## SbAs3Te6 (P2_1/m, #11), Si_As center (site 1 of 3), sublattice concentration 1/12
PET-OMat-S+D3(BJ) (machine-learned potential) results
substitution energy: -0.04 eV

## Pb2HgS3 (C2/m), (100) surface, 12.0 Å film
HISS+SOC results
ionization energy: 5.34 eV

## RbCl2 (100) (I4/mmm, #139), film thickness 11.2 Å
HISS results
theoretical smallest direct gap: 4.121 eV

## orthorhombic CV2 (110), film thickness 7.1 Å
DFT (r2SCAN) results
work function: 3.05 eV

## InGa2Al3P6 (P3m1), neutral Ga-on-P antisite (next to 4 Ga), 48-atom cell
DFT (r2SCAN) results
remark: doubtful
net spin moment of the cell: 0.184 μB
largest spin moment on one atom: 0.023 μB

## BaHf3N4 (P63/mmc), Bi substituting for Hf (site 2 of 2), 1 in 18
DFT (PBEsol) results
substitution energy: 6.23 eV

## skippenite (Bi2Se2Te) (R-3m, #166), P_Se center, sublattice concentration 1/14
HSEsol results
largest spin moment on one atom: 0.084 μB

## ordered LiBr0.5I0.5 (010) (Cm, #8), film thickness 8.6 Å
DFT (r2SCAN) results
ionization energy: 6.93 eV

## Y2FeZnC (P4/mmm, #123), Co_Fe center, sublattice concentration 1/6
hybrid DFT (HSE06) results
density of states within about 0.4 eV of the Fermi level: 0.307 states/eV per atom

## V2NiSi2 (C2/m), (001) surface, 22.8 Å film
PET-OMat-S (machine-learned potential) results
surface energy: 2.20 J/m²

## BaLa2ZnS5 (I4/mcm, #140), In_Zn center, sublattice concentration 1/4
TASK results
theoretical widest gap near the Fermi level: 2.307 eV
theoretical gap between filled and empty levels: 0.000 eV

## FeCo5Ga4 (110) (P4/mmm, #123), film thickness 6.0 Å
PET-OMat-S (machine-learned potential) results
surface energy: 1.57 J/m²

## NpS (Pm-3m, #221), neutral Vac_Np center, Np-rich environment, 32 atoms per supercell
SevenNet-l3i5 (machine-learned potential) results
formation energy: -0.67 eV

## CsInBr3 (P-1), S substituting for Br (site 1 of 3), 1 in 18
DFT (PBEsol) results
change in volume per atom: 0.406 %

## Mg2NbPd3 (101) (P4/mmm, #123), film thickness 14.1 Å
hybrid DFT (HSE06) results
remark: doubtful: it includes the strain energy of another functional's geometry
surface energy: 1.64 J/m²

## ScAgSe2 (R3m, #160), S_Se center (6-fold site), sublattice concentration 1/14
hybrid DFT (HSE06) results
theoretical widest gap near the Fermi level: 1.791 eV
theoretical gap between filled and empty levels: 1.791 eV

## Mo2CoNi (I4/mmm), (100) surface, 3.7 Å film
PBEsol+DMFT results
theoretical band gap: 0.00 eV

## V5Ir (Cmmm), (100) surface, 6.4 Å film
DFT (PBEsol) results
density of states within about 0.2 eV of the Fermi level: 1.083 states/eV per atom

## Li2Al2SeS3 (C2, #5)
DFT (r2SCAN) results
electron effective mass: 0.42 electron masses

## Ba2IrO4 (I4/mmm)
DFT (LDA) results
density of states within about 0.2 eV of the Fermi level: 0.538 states/eV per atom

## SrSnO3 (P2_1/m, #11), P_O center (site 2 of 3), sublattice concentration 1/18
hybrid DFT (HSE06) results
theoretical widest gap near the Fermi level: 1.713 eV
theoretical gap between filled and empty levels: 1.713 eV
net spin moment of the cell: 1 μB
largest spin moment on one atom: 0.504 μB
measured: undoped SrSnO3 (Pnma): band gap 3.93 eV

## Y3Sc3In2N8 (P2/m, #10)
optB88-vdW results
electron effective mass: 0.29 electron masses

## TiNb3Co8 (P3m1)
DFT (PBEsol) results
density of states within about 0.4 eV of the Fermi level: 1.441 states/eV per atom
spin polarisation near the Fermi level: -7.07 %
largest spin moment on one atom: 0.668 μB

## YSAG (Y3Sc2Al3O12), neutral Sc_Y center, 80-atom supercell, referenced to the pure elements
DFT (r2SCAN) results
formation energy: 1.05 eV

## Sr2LaAl2Ge4 (C2/m)
DFT (r2SCAN) results
density of states within about 0.4 eV of the Fermi level: 0.374 states/eV per atom
energy of mixing from Sr3Al2Ge4 and La3Al2Ge4 in the C2/m structure: 37.01 meV/atom

## VAl4O7 (Cmcm, #63), neutral Va_V center, simulation box of 48 atoms
LDA+U results
net spin moment of the cell: 7 μB
largest spin moment on one atom: 2.333 μB

## Sc2ZrAl6 (P6/mmm, #191)
PET-MAD-S 1.6 (machine-learned potential) results
volume: 18.0 Å³ per atom

## Ti2Ru3Ni2Al3 (P4mm), Pt substituting for Ni (next to 4 Al, 4 Ni, 2 Ru and 4 Ti), 1 in 8
DFT (PBEsol) results
density of states within about 0.4 eV of the Fermi level: 0.405 states/eV per atom

## AgCu7 (110) (P4/mmm, #123), film thickness 5.5 Å
hybrid DFT (HSE06) results
work function: 4.29 eV

## Co2PtNi8 (001) (C2/m, #12), film thickness 16.1 Å
DFT (PBEsol) results
surface energy: 2.94 J/m²

## In2GaBSb4 (Pmm2, #25), Pb_In center, sublattice concentration 1/8
DFT (r2SCAN) results
lattice constant a: 4.348 Å
lattice constant b: 8.606 Å
lattice constant c: 6.235 Å
mean distance from the doped site to its 4 nearest neighbours: 2.891 Å
change in volume per atom: 1.046 %

## MgCd2S3 (Cmc21), (010) surface, 3.5 Å film
DFT (r2SCAN) results
electron affinity: 3.20 eV